First-principles data

Calculations on Co1 Cu1 (#187) (ε_biax = +2.25% in the (10-10) plane) with MACE-MPA-0 (machine-learned potential) yield an energy relative to the unstrained cell of 7.884 meV/atom and a mean in-plane stress, positive in tension of 4.787 GPa. With PBEsol, we obtain for Hg5S3SeTe (R3m) (-1.5% biaxial strain in the (0001) plane) an energy relative to the unstrained cell of 3.452 meV/atom and a mean in-plane stress, positive in tension of -1.291 GPa. Calculations on Ge1 O4 Zr1 (#166) ([1-100], [0001] shear strain component = +1.2%) with PET-MAD-S 1.6 (machine-learned potential) yield an energy relative to the unstrained cell of 0.110 meV/atom and a shear stress of 0.153 GPa. Calculations on paraelectric SbSI (Pnma) (+2.4% uniaxial strain along [010]) with rev-vdW-DF2 yield an energy relative to the unstrained cell of 2.503 meV/atom and a uniaxial stress, positive in tension of 1.113 GPa. Calculations on an ultrathin sheet of Pt1 S4 Zr1 (uniaxially strained in-plane by -2%, normal to a shortest lattice vector) with PBE yield an energy relative to the unstrained cell of 2.455 meV/atom and a uniaxial stress, positive in tension of -1.015 N/m. Calculations on MnNi3 (P4/mmm) (+1.6% uniaxial strain along [001], other dimensions held) with PET-OMat-S (machine-learned potential) yield an energy relative to the unstrained cell of 1.722 meV/atom and a uniaxial stress, positive in tension of 3.075 GPa. Calculations on hexagonal diamond Si (P63/mmc) (+2.4% biaxial strain in the (0001) plane) with r2SCAN yield an energy relative to the unstrained cell of 16.66 meV/atom and a mean in-plane stress, positive in tension of 5.298 GPa. Calculations on ordered Ge0.5Si0.5O2 (#65) ([001], [100] shear strain component = +3.38%) with PBEsol yield an energy relative to the unstrained cell of 6.490 meV/atom and a shear stress of 7.150 GPa.